[r²SCAN+rVV10] hydroxylated α-Al2O3(0001), with 15.3 bridging OH per nm², reaction O-H* + SiMe2(OMe)2 → O-SiMe2(OMe)* + MeOH (first ligand exchange), 1.37 nm² cell: vibrational zero-point contribution to the energy barrier from the adsorbed state = -0.15 eV, ΔE_ZPE of the TS, referenced to infinitely separated reactants = -0.14 eV, ΔE_ZPE for reactant adsorption before reaction = 0.01 eV, ΔZPVE from isolated reactants to isolated products = -0.01 eV
[RPBE//rev-vdW-DF2] the reaction AlH(CH3)2* → Al(CH3)2* + H* on Al/Ni-terminated NiAl(110) precovered with 3.0 Me-amd per nm², 1.64 nm² cell, Me-amd: N,N'-dimethylacetamidinate (remark: the top lies below the separated reactants or products): reverse E_a relative to isolated adsorbed products = 0.79 eV, apparent activation energy relative to the gas-phase reactant = 1.46 eV
[PBEsol on rescaled r²SCAN geometries] Ti₅Si₃ (P6₃/mcm), S at a vacancy trap on the Ti sublattice, vacancy-trapped S, energetically preferred among inequivalent Ti sites, 5 Ti nearest neighbours, vacancy creation counted, S source H₂S with H₂ evolved, extracted Ti to the pure element (remark: not checked against measurements; a site further from the vacancy may bind it more): energy of solution ΔE_sol (ZPE not included) = 0.39 eV, ZPE-corrected solution energy (ZPE from r2SCAN) = 0.32 eV
[RPBE//rev-vdW-DF2] SiI₂OH/Mo₅Si₃(110) (Si-terminated) (remark: the same calculation in rev-vdW-DF2 missed its lab check; some starts fell apart, so it may be short-lived): formation energy ΔE_f with respect to gaseous H₂O, SiH₄, HI and H₂ = -2.31 eV
[HSE06 hybrid DFT] cubic diamond (C), W(C) center, charge -1, spin 1/2, about D2d symmetry, nucleus: C with 4 C at 1.54 to 1.56 Å, 2.96 Å from the atom with the most spin, mean of 4 alike: ¹³C Fermi contact term a = 2.65 MHz, dipolar part of the ¹³C hyperfine interaction, (A∥ − A_iso)/2 = 0.72 MHz, local spin population from Voronoi analysis = 0.005 electrons, p-orbital spin population in the atom's PAW sphere = -0.001 electrons
[PBEsol on HSE06 geometries] wurtzite AlN (P6₃mc), Ge(Al)–Zr(Al) complex, charge -1, spin 1/2, about Cs symmetry, nucleus: N with 3 Al at 1.85 to 1.89 Å and 1 Zr at 2.14 Å, 2.14 Å from the atom with the most spin, mean of 2 alike: isotropic hyperfine parameter A_iso of ¹⁴N = 0.11 MHz, ¹⁴N dipolar HFCC A_dip (A∥ = A_iso + 2A_dip) = 1.47 MHz, quadrupolar coupling constant C_Q for nitrogen-14 = -0.78 MHz, local spin population from Voronoi analysis = 0.042 electrons
[RPBE//rev-vdW-DF2] reaction HCOOH* → HCOO* + H* on Ru(0001) precovered with 1.3 DMBD per nm², 1.59 nm² cell, dmbd: 2,3-dimethylbutadiene: energy barrier for the surface reaction from the adsorbed initial state = 0.32 eV, reverse E_a relative to isolated adsorbed products = 1.19 eV
[ωB97M-V//r²SCAN+rVV10] uncovered monoclinic HfO₂(1̄11), reaction Hf(NEtMe)4 → Hf(NEtMe)3* + NEtMe* (dissociative adsorption), 1.31 nm² surface cell (remark: r2SCAN+rVV10 missed its lab check on barriers; a higher saddle may lie on the way; a lower path may exist; crowded by its periodic images; the saddle covers only a later part of the step; the saddle covers only part of the step): E_a,rev = 0.56 eV
[HSE06 (partly with r²SCAN force constants) + T-matrix and Boltzmann transport] wurtzite ZnO (P6₃mc), N(O) center, q = +1, S = 2/2, n_def = 1×10²⁰ cm⁻³, without phonon–carrier scattering, orientational average (remark: the same calculation in r2SCAN missed its lab check on dopants that give free carriers; the defect's scattering is probably a little low; leaves out scattering by the defect's spin or reorientation; from a small supercell, whose images affect the defect strongly): thermal conductivity (lattice part, 200 K) = 33.3 W/m-K, thermal conductivity (lattice part, 400 K) = 19.8 W/m-K, thermal conductivity (lattice part, 600 K) = 14.0 W/m-K
[LAK on r²SCAN geometries] amorphous In-Ga-Zn oxide (In:Ga:Zn = 2:1:1), In atom (bonded to 5 O; to 6 O without the defect; 3.23 Å from the defect) at an O vacancy holding two H (charge 0; as two H on metals; the missing O was bonded to 3 In; nearest metals In at 1.9 Å, In at 2.1 Å, In at 2.3 Å, In at 3.1 Å and Ga at 3.4 Å) (remark: such values missed their lab check, which had only other elements; a learned potential made the glass): ¹¹⁵In NQCC (C_Q) = 254 MHz
[HSE06 on r²SCAN geometries] amorphous mixed oxide of indium, gallium and zinc in the atomic proportions 1:3:2, O atom (bonded to 2 Ga and 1 Zn at 1.83 to 1.95 Å), quenched, defect-free, sample ID 6 (remark: such values missed their lab check; a learned potential made the glass): ¹⁷O quadrupolar coupling constant C_Q = 5.88 MHz
[HSE06 on r²SCAN geometries] a-InGaO (In:Ga = 1:2), O atom (bonded to 1 In and 1 Ga; 3.13 Å from the defect) at an O vacancy with one H 3.4 Å away (charge +1; as H on metal; the missing O was bonded to 1 In and 3 Ga; the metals nearest to the vacant site are Ga at 1.8 Å, Ga at 2.0 Å, Ga at 2.2 Å, In at 2.7 Å and Ga at 3.3 Å) (remark: such values missed their lab check; a learned potential made the glass): ¹⁷O quadrupolar coupling constant C_Q = -6.87 MHz
[r2SCAN meta-GGA] fcc Rh Σ5 (001) twist grain boundary containing Ge, areal solute density 1/0.72 nm⁻² (remark: this method missed its lab check): segregation energy at the preferred site with respect to the substitutional position in bulk Rh (negative = exothermic) = -0.56 eV
[DFT (PBEsol)] anatase TiO2 with 1 In for Ti and 1 P for Ti in 16 formula units, lowest arrangement found, stress-free, space group Pm, the ideal anatase cell's axes a ≤ b (remark: not checked against measurements; the cell is polar, so this may be a frozen ferroelectric's response; includes local shifts around the defects): ionic polarization P_ion (nominal charges) = 9.1 μC/cm²
[r²SCAN+rVV10//rev-vdW-DF2] reaction Si₃H₈* → SiH₃SiH₂SiH₂* + H* on Ru/Si-terminated CsCl-type RuSi(110) with 3.1 PF₃ per nm² preadsorbed, surface cell area 0.97 nm² (remark: the same calculation in rev-vdW-DF2 missed its lab check on clean surfaces' barriers; the top lies below the separated reactants or products): apparent activation energy relative to the gas-phase reactant = -2.68 eV, change in apparent activation energy relative to the clean surface, both measured from the gas phase = 0.78 eV
[rev-vdW-DF2] adsorbed CH₃OH on Si–Ti-terminated C54-TiSi₂(131) (lattice constants ordered a < b < c) (remark: this method missed its lab check): adsorption energy E_ads (negative = bound) = -1.32 eV, formation energy w.r.t. CH₄(g) + H₂O(g) + H₂(g) = -0.15 eV
[G0W0@ωB97X-D3(BJ)//ωB97X-D3(BJ)] gaseous FeH2(CO)4, name: tetracarbonyldihydridoiron (remark: not checked against measurements): negative of the energy of occupied level 7 relative to vacuum, counted from the highest, degenerate levels grouped = 16.6 eV, negative of the energy of occupied level 8 relative to vacuum, counted from the highest, degenerate levels grouped = 17.4 eV, negative of the energy of occupied level 9 relative to vacuum, counted from the highest, degenerate levels grouped = 19.3 eV, negative of the energy of occupied level 10 relative to vacuum, counted from the highest, degenerate levels grouped = 20.0 eV, negative of the energy of occupied level 11 relative to vacuum, counted from the highest, degenerate levels grouped = 35.3 eV
[DD-PBE0 on HSE06 geometries] baddeleyite (ZrO₂), Y(Zr) center, charge +1, spin 1, about C1 symmetry, nucleus: Zr with 7 O at 2.09 to 2.17 Å, 2.17 Å from the atom with the most spin (remark: a lower, rearranged state exists; the isotropic part is numerically unsure by about 3 MHz; the isotropic part lacks core polarization): ⁹¹Zr isotropic hyperfine coupling constant = 11.6 MHz
[rev-vdW-DF2] CH₂NH* splitting into CH₂* and NH* on the (110) facet of D0₂₃-ZrAl₃, Al-terminated (remark: not checked against measurements): surface reaction energy ΔE, each adsorbate in its own cell = -1.31 eV
[HSE06 on r²SCAN geometries] GaAs (F-43m) with Sn on 3.12% of the As sites (6.9×10²⁰ cm⁻³), periodic array of neutral dopants, at the undoped r2SCAN lattice, no spin-orbit coupling (remark: not checked against measurements): depth of the Fermi level below the VBM (pristine host, same hole density, compensating jellium) = 0.232 eV
[ωB97M-V//ωB97X-D3(BJ)] reactant complex of the gas-phase ligand exchange B(CH3)3 + Si(CH3)3(N(CH3)2) → B(CH3)2(N(CH3)2) + Si(CH3)4, spin-zero state (remark: not checked against measurements): ΔH(298 K) relative to separated reactants = -43.6 kJ mol⁻¹
[r2SCAN meta-GGA] W (Pm3̄n), substitutional vanadium atom, most favorable crystallographically distinct site: net Bader charge of vanadium = 0.91 e, μ(V) = 0 μB, relaxation volume ΔV_rel = -2.5 Å³, minimum V-W distance = 2.47 angstrom
[r²SCAN+rVV10 on r²SCAN geometries] Ga₂O₃ (C2/m), decohesion between adjacent (2̄01) planes, β-Ga₂O₃ prototype, setting b < c < a, β = 104°, Ga/Ga terminations, atomic plane spacing of 1.07 Å at the cut (remark: not checked against measurements): unrelaxed cleavage energy (total for both faces) = 5.47 J m-2, maximum traction under rigid separation (estimated at the r2SCAN peak-traction opening) = 37.1 GPa
[ωB97M-V//ωB97X-D3(BJ)] gaseous Cr(C6H6)(CO)3, name: (benzene)tricarbonylchromium (remark: not checked against measurements; the double hybrid and the other functionals disagree; the ion is at best metastable; a dipole-bound anion wouldn't show in this basis): adiabatic electron affinity (EA_a) = 0.00 eV
[PBEsol on r²SCAN geometries] Ti (P6₃/mmc), Rhᵢ center (remark: not checked against measurements): solution energy of Rh relative to bulk Rh = 0.54 eV
[RPBE//r²SCAN+rVV10] β-ZrF₄ (1̄11) facet, ligand transfer F* + Al(C2H5)3 → C2H5* + AlF(C2H5)2, which hands C2H5 to a top Zr atom (originally bonded to 6 F), 1.80 nm² surface cell (remark: r2SCAN+rVV10 missed its lab check on barriers; a higher saddle may lie on the way; a lower path may exist): E_a from the adsorbed state = 0.45 eV, transition state energy with respect to the separated reactants = 0.75 eV, barrier for the reverse step, starting from the adsorbed products = 0.16 eV
[rev-vdW-DF2] dissociation of adsorbed N₂H₄ into 2 NH₂* on Ir(111) precovered with 1.9 EtCp nm⁻², surface cell area 1.61 nm² (remark: this method missed its lab check on clean surfaces' barriers): energy barrier for the surface reaction from the adsorbed initial state = 0.38 eV, reverse E_a relative to isolated adsorbed products = 1.35 eV
[PBEsol on r²SCAN geometries] TaN (P6̄2m), interstitial Mn (Mnᵢ) diffusion (remark: not checked against measurements; may not be converged with the cell's size; a lower path may be missing): dissolution energy of Mn at the rate-limiting saddle point (reference: bulk manganese) = 7.95 eV
[r2SCAN meta-GGA] CuAu-I ordered InGaAs₂ (P4̄m2), Si(Ga)–V(As) complex, In and Ga in alternate (001) planes (the real alloy is mostly random), charge 0, Cs symmetry, local vibrational mode: the highest of 3: kinetic energy distribution (KED) fraction for the Si atom in the defect = 0.70, fraction of the mode's kinetic energy on one As atom 2.45 Å from the defect Si atom = 0.19, kinetic energy distribution (KED) fraction for the more strongly contributing of 2 As atoms located 2.48 Å from the defect Si = 0.04, proportion of the vibrational mode's kinetic energy carried by an As neighbour 2.48 Å away from the Si of the defect (lesser share of 2 such neighbours) = 0.04, angle of the mode eigenvector to the crystallographic c axis at the defect's silicon atom = 40 degrees
[r²SCAN with half a core hole] a-InZnO (In:Zn = 1:5), O atom (neighbours Zn at 2.02 Å (which has 3 O), Zn at 2.05 Å (4 O), Zn at 2.08 Å (4 O), Zn at 2.11 Å (4 O), Zn at 2.17 Å (4 O); 2.75 Å from the defect) at an O vacancy (charge 0; the missing O was bonded to 4 Zn; nearest metals Zn at 1.7 Å, Zn at 1.8 Å, Zn at 1.9 Å, Zn at 2.1 Å and Zn at 3.2 Å), broadened by 1 eV, energy scale aligned to the experimental peak of ZnO (remark: such values missed their lab check; a learned potential made the glass; it may ionize in a larger cell): leading-edge position of the O K-edge XAS at σ_abs = 0.25 Mb = 531.66 eV, intensity-weighted mean energy of the O K-edge absorption (528–548 eV) = 538.36 eV, energy of the 1st of 3 peaks in the oxygen K-edge X-ray absorption spectrum = 535.6 eV, O K-edge absorption peak energy (2nd of 3 peaks) = 536.8 eV, energy position of peak 3 of 3 in the O K-edge absorption spectrum = 544.5 eV
[DD-r²SCAN] Si-I, N(Si)–Cᵢ complex, N↑ − N↓ equivalent to 0 μB at q = +1 and 1 μB at q = 0 (remark: other motions may carry the capture; the carrier changes its orbital on the way; such barriers missed their lab check, and real ones can be far lower): E_b (Marcus), electron capture, q = +1 = 0.40 eV
[r²SCAN+rVV10] α-cristobalite SiO₂(101) with a single-silanol density of 4.9 nm⁻², band of the Si-O stretch of O bonded to Al and Si (mixed with the bend of OH bonded to Al and Si; one mode per cell) at the reacting site after the step O-SiMe3* + AlMe2(OiPr) → O-AlMe(OiPr)* + SiMe4 (earlier: SiMe3(NMe2) binds at O-H and loses NMe2 as HNMe2), cell area 1.6 nm² (remark: such values missed their lab check in r2SCAN+rVV10; the product may have lower forms): band position (harmonic approximation) = 1107 1/cm